At the r²SCAN with HSE06 band edges level, a Cr_Si center in 3C-carborundum (remark: this method missed its lab check on levels) shows a zero-phonon line (ZPL) for electron capture at q = +1 of 1.64 eV, a Franck–Condon shift for electron capture at charge +1 of 0.34 eV, a mean phonon energy ħω for electron capture at q = +1 of 93 meV, a lower limit on the Huang–Rhys factor for electron capture by a center of charge +1 of 3.7, a classical barrier for electron capture by multiphonon emission at a center of charge +1 of 1.24 eV and a full width at half maximum of the emission band at 300 K for electron capture at charge +1 of 0.43 eV.
According to PBE0-D3(BJ)//ωB97X-D3(BJ), the gas-phase dissociative electron attachment e⁻ + ZrMe(OMe) → Zr(OMe)⁻ + CH3 (remark: not checked against measurements; a ground state's spin is unsure) has a 0 K thermochemical limit for the reaction of 2.44 eV.
At the ωB97M-V//r²SCAN+rVV10 level, the reaction Al* + 3 F* + PEt3(g) → Al vacancy + AlF3(PEt3)(g) at a top Al atom (originally bonded to 3 O and 3 F) on fluorinated α-Al2O3(0001), with 15.3 F per nm² (1.37 nm² cell) (remark: not checked against measurements) shows a total reaction energy per atom removed of 3.02 eV.
At the r²SCAN+rVV10 level, polar orthorhombic (Pca21) HfO2 with Ce on 12.5% of the cation sites (stress-free, one quasi-random Hf28Ce4O64 cell, uniform polarization reversal with oxygen crossing the cation planes, through Pbcm) shows an average volume per cation in the transition-state structure of 33.36 Å³ and a calculated bandgap (at the transition state) of 2.24 eV.
According to r²SCAN+rVV10, SiMe3(OH) adsorbed on α-quartz SiO2(0001) with 9.7 geminal silanols per nm² (coverage 0.70 per nm², intact) has a d_min(H···O) for O-H···O hydrogen bonds donated by the surface of 1.55 Å, a largest change in d(O–H) from the free to the adsorbed molecule of 0.021 Å and a largest change in d(Si–O) from the free to the adsorbed molecule of 0.014 Å.
At the transition-state theory on HSE06-D3(BJ)//r²SCAN+rVV10 level, the etch step (*Si)3Si• + IF5(g) → (*Si)3SiF + IF4(g) (the dangling bond taking F from IF5) on Si(111) with one F on each top Si atom (1.15 nm² cell) (remark: this method missed its lab check on barriers; semilocal DFT tends to lower or remove radicals' barriers) shows a log10 r (r in s⁻¹ per free site) from the gas phase at 1 Torr, 25 °C of 3.5, a log10 r (r in s⁻¹ per free site) from the gas phase at 1 Torr, 250 °C of 2.9, a log10 r (r in s⁻¹ per free site) from the gas phase at 1 Torr, 600 °C of 2.7, a log10(k/s⁻¹) from the adsorbed state at 25 °C of 9.1, a log10(k/s⁻¹) from the adsorbed state at 250 °C of 10.7 and a log10(k/s⁻¹) from the adsorbed state at 600 °C of 11.6.
At the DD-r²SCAN level, a V_O-H_i pair in bixbyite indium sesquioxide (No. 206) (net spin 1 μB at charge +2 and 0 μB at charge +1, in a metastable form at charge +2) (remark: one charge is never the lowest (negative U); the pair isn't bound at some charges; one vibration describes it poorly; the host also self-traps holes; such barriers missed their lab check, and real ones can be far lower) shows a ΔEb for hole capture, q = +1 (classical, from potential energy curves along the configuration coordinate) of 0.10 eV.
At the r2SCAN meta-GGA level, a Sb_Ge center in germanium (charge +1) shows an antimony–germanium distance for the 4 closest germanium neighbors of 2.64 Å and a Sb–Ge stretching force constant for the 4 nearest Ge neighbors of 6.2 eV/Å².
At the rev-vdW-DF2 level, pseudomorphic Ag on single-layer MoS2 (remark: the same calculation in r2SCAN+rVV10 missed its lab check on wetting) shows a layer 1 addition energy per atom, relative to the equilibrium bulk metal (negative: wets) of 0.79 eV, a ΔE per atom for adding monolayer 2 from unstrained bulk metal of 0.15 eV, a ΔE per atom for adding monolayer 3 from unstrained bulk metal of 0.01 eV, a surface energy change Δγ at 1 ML, with the film metal referenced to its bulk of 1.46 J/m^2 and a binding energy per atom of the first monolayer relative to free atoms (positive = bound) of 1.98 eV.
At the optB88-vdW//rev-vdW-DF2 level, the H-transfer step from adsorbed CH3N(CH2)CH3 to the Ir(111) surface, CH3N(CH2)CH3* → CH3N(CH)CH3* + H* (remark: the same calculation in rev-vdW-DF2 missed its lab check) shows an energy barrier for the surface reaction from the adsorbed initial state of 0.54 eV.
According to LAK + Landauer transport, the fcc Rh(111) / fcc Ir(111) junction (listed from the bottom up, strained by up to 0.6%, close-packed rows parallel) (remark: the same calculation in r2SCAN missed its lab check; an idealized interface) has an AR of 0.0795 fΩ m², a 1 − T̄ for electrons incident from the lower Rh (T̄ = mean transmission probability) of 21.2 %, an average reflection probability R for electrons incident from the upper Ir side of 6.49 % and an area-normalized Landauer conductance of 1.743 ×10¹⁵ S/m².
At the DFT-LDA level, scandium- and niobium-codoped HfO2, space group Pbcn (No. 60), cation-site fractions 3.12% Sc and 3.12% Nb (stress-free, one quasi-random Hf30ScNbO64 cell) (remark: not checked against measurements) shows a relative energy (polar Pca2_1 phase = 0) of 117.8 meV per formula unit.
At the harmonic transition-state theory on rev-vdW-DF2 level, the SiH* ⟶ H* + Si* dissociation on the Si-terminated (111) facet of CoSi2 (remark: this method missed its lab check on barriers) shows a log10(k1/s⁻¹), forward step, T = 200 °C of 4.4, a log10(k1/s⁻¹), forward step, T = 300 °C of 6.0, a log10(k1/s⁻¹), forward step, T = 400 °C of 7.1 and a lg(k_rev/s⁻¹) at 300 °C, site-normalised, unit coverages of 5.9.
At the harmonic transition-state theory on optB88-vdW//rev-vdW-DF2 level, cyclo[CH2CH2CH2CH2CHCH]* → cyclo[CH2CH2CH2CHCHCH]* + H* on the Si-terminated (110) surface of Mo5Si3 (remark: the same calculation in rev-vdW-DF2 missed its lab check on barriers) shows a log10(k1/s⁻¹), forward step, T = 200 °C of 5.0, a log10(k1/s⁻¹), forward step, T = 300 °C of 6.4, a log10(k1/s⁻¹), forward step, T = 400 °C of 7.3, a lg(k_rev/s⁻¹) at 300 °C, site-normalised, unit coverages of 7.8 and a log10 γ at 300 °C, γ = reaction probability per gas-surface collision of -0.1.
According to HSE06 hybrid DFT, an O vacancy near the interfaces of HfO2 over SiO2 on Si(110) (1.6 Å into the amorphous SiO2 from interface 2, the first interface of SiO2 with HfO2, at a site bonded to 2 Si, Fermi level at the VBM of Si, against O2 molecules) (remark: one site in one model; not checked against measurements) has a defect formation energy E_f for q = 0 of 4.85 eV.
According to ωB97M-V//ωB97X-D3(BJ), dissociative electron capture by gaseous TiF4 to give TiF3 + F⁻ (remark: not checked against measurements) has a 0 K thermochemical limit for the reaction of 2.24 eV.
At the r2SCAN meta-GGA level, Au on Zn's site in wurtzite ZnO (P63mc) shows a nearest-neighbor Au-O distance (charge state +1) of 2.01 Å, a gold displacement from the lattice site in the +1 charge state of 0.61 Å, a nearest-neighbor Au-O distance (charge state 0) of 2.04 Å, a gold displacement from the lattice site in the 0 charge state of 0.62 Å, a nearest-neighbor Au-O distance (charge state -1) of 2.07 Å and a gold displacement from the lattice site in the -1 charge state of 0.72 Å.
According to ωB97X-D3(BJ), the transition state of the gas-phase reaction Al(CH3CH(CH3)O)(CH3)2 + SiH3NHSiH3 → Al(N(SiH3)2)(CH3)2 + CH3CH(CH3)OH (singlet path; second reactant: a molecular model of an imide bridge; surface modeled: silicon nitride) has an absolute value of the imaginary frequency of 1226 cm⁻¹ and a sum of Hirshfeld charges on the atoms of the first reactant of 0.01 e.
At the rev-vdW-DF2//r²SCAN+rVV10 level, B2H6 adsorbed on a-Si2N2O surface with 1.7 NH2 nm⁻², 3.4 OH nm⁻² and 3.4 NH nm⁻² (1.18 nm² cell) (remark: not checked against measurements; one patch of a glass that a learned potential made; the slab has a lower form) shows an adsorption energy for molecular (undissociated) adsorption, negative if favorable of -0.35 eV.
According to PBEsol (partly with r²SCAN force constants) + T-matrix and Boltzmann transport, an Al_Ge center in zincblende Ge0.5Si0.5 (ordered model, charge -1, no free-carrier scattering, 1e20 defects/cm³) (remark: the same calculation in r2SCAN missed its lab check on dopants that give free carriers; the real, disordered material conducts heat much less well) has a κL reduction at 300 K of 30 % and a defect contribution to the thermal resistivity at 300 K of 4.0 m K/kW.
According to binary-encounter-Bethe (BEB) theory on Hartree-Fock orbitals with an ωB97M-V threshold, gaseous GaH(PH3) (name: hydrido(phosphine)gallium) (remark: not checked against measurements) has an electron-impact total ionization cross section (TICS) at 8 eV of 0.0653 Å², an electron-impact total ionization cross section (TICS) at 10 eV of 0.764 Å², an electron-impact total ionization cross section (TICS) at 12 eV of 1.62 Å², an electron-impact total ionization cross section (TICS) at 15 eV of 2.83 Å², an electron-impact total ionization cross section (TICS) at 20 eV of 5.04 Å² and an electron-impact total ionization cross section (TICS) at 30 eV of 7.54 Å².
At the RPBE on rescaled r²SCAN geometries level, a free-standing 0.23 nm thick (10-10) film of Ru (P63/mmc) (2 atomic layers, both faces Ru-terminated and cut 0.78 Å above the next layer) (remark: the relaxation wasn't fully converged) shows a Fermi-level DOS per atom of 1.42 states/(eV atom).
According to r²SCAN+rVV10//rev-vdW-DF2, solid Sr(thd)2(thf)4 (molecular crystal, space group C2/c, 2 formula units per primitive cell) (remark: the same calculation in rev-vdW-DF2 missed its lab check on differences between like compounds) has a static-lattice sublimation energy of 210.1 kJ/mol and an estimated sublimation enthalpy ΔH_sub at 298 K (static ΔE_sub − 2RT) of 205.1 kJ/mol.
At the B2GP-PLYP-D3(BJ)//ωB97X-D3(BJ) level, the gas-phase ion-pair formation e⁻ + Zr(allyl)Cl3 → ZrCl3⁻ + allyl⁺ + e⁻ (remark: not checked against measurements; a ground state's spin is unsure; spin-contaminated) shows a 0 K thermochemical limit for the reaction of 9.52 eV.
According to r²SCAN + SOC, OsZrGe (No. 189) (r2SCAN structure) has a G/A (ballistic) across (0001) of 0.746 ×10¹⁵ S/m², a G/A (ballistic) across (10-10) of 0.230 ×10¹⁵ S/m², a G/A (ballistic) across (11-20) of 0.229 ×10¹⁵ S/m² and a G/A (ballistic) across (10-11) of 0.653 ×10¹⁵ S/m².
At the GGA-PBEsol level, La-doped polar orthorhombic ZrO2 (Pca2₁) with La on 6.25% of cation sites and charge-compensating vacancies on 1.56% of O sites (stress-free, one quasi-random Zr30La2O63 cell) (remark: not checked against measurements) shows a cell length a of 5.284 Å, a b-axis lattice parameter of 5.076 Å and a cell parameter c of 5.116 Å.
At the rev-vdW-DF2 level, a 4-atom W cluster on the β-Si3N4(10-10) surface with NH2 and NH groups at 4.5 and 4.5 per nm², respectively (lowest form found, unreacted with the surface) (remark: the same calculation in r2SCAN+rVV10 missed its lab check; may include a change of the surface itself; rests on an intact structure that is metastable against reacting with the surface) shows an Eb = [n E_adatom/slab − E_cluster/slab − (n − 1) E_slab]/n of 3.84 eV and a binding energy of one atom to the rest of the adsorbed cluster, relative to an isolated adatom (positive if bound) of 5.29 eV.
At the HSE06 on r²SCAN geometries level, a Zn atom (neighbours O at 1.94, 1.95 and 2.02 Å; nearest metal Zn at 2.76 Å; 1.75 Å from the defect) at an O vacancy (charge +1; the missing O was bonded to 4 Zn; nearest metals Zn at 1.8 Å, Zn at 1.9 Å, Zn at 2.4 Å, Zn at 3.0 Å and Zn at 3.1 Å) in non-crystalline Ga-Zn oxide of metal composition Ga:Zn = 1:5 (remark: not checked against measurements; a learned potential made the glass; the isotropic part lacks core polarization; this form is never the stable one in HSE06) shows an isotropic ⁶⁷Zn hyperfine coupling constant of 234 MHz, a principal value of A(⁶⁷Zn) with the smallest magnitude of 222 MHz, an intermediate-magnitude principal value of the ⁶⁷Zn hyperfine tensor of 224 MHz and a largest-magnitude principal value of the ⁶⁷Zn hyperfine tensor of 255 MHz.
According to r²SCAN-D4//ωB97X-D3(BJ), the TaI5···SiH3N(CH3)2 reactant complex on the gas-phase ligand-exchange pathway to Ta(N(CH3)2)I4 + SiH3I (singlet) (remark: not checked against measurements) has a ΔH(298 K) relative to separated reactants of -33.7 kJ/mol.
According to r2SCAN meta-GGA, substitutional Ru on the Ti site in amorphous Ti47N33O20 (mean over sites) (remark: not checked against measurements; a learned potential made the glass; sites were chosen for an easy hop of the host's atom) has an impurity–vacancy binding energy with a neighboring V_Ti (positive values mean attraction) of -0.37 eV, an activation barrier for a jump into an adjacent vacant Ti site of 1.06 eV and a Q − Q_self for the vacancy hop, with Ti as the self-diffusing atom (barrier difference less binding) of 0.51 eV.
According to r2SCAN meta-GGA, an O atom (bonded to 2 In, 1 Ga and 1 Zn; to 1 In, 1 Ga and 2 Zn without the defect; 2.23 Å from the defect) at an O vacancy holding one H (charge -1; as H on metal; the missing O was bonded to 1 In, 1 Ga and 2 Zn; nearest metals Ga at 1.5 Å, In at 1.9 Å, Zn at 2.2 Å, In at 3.0 Å and In at 3.6 Å) in amorphous multicomponent oxide with In, Ga and Zn cations in a mole ratio of 2:1:2 (remark: not checked against measurements; a learned potential made the glass; metals trap two of the electrons, and in HSE06 such forms are almost never as stable as charge +1; without the cell's charged background, about 0.2 eV higher per unit of positive charge; with the core hole its sign may differ) has an O 1s XPS binding energy shift (initial-state approximation) referenced to the mean of all O sites in the defect-free film of -0.09 eV and a ΔEB(O 1s, initial state) with respect to the same site in the defect-free cell of -0.28 eV.
According to ωB97M-V//ωB97X-D3(BJ), the dissociation of C2HF⁻ into C2H⁻ and F in the gas phase (parent molecule: fluoroacetylene) (remark: not checked against measurements; the ion is at best metastable) has a dissociation energy D_0 of 2.33 eV.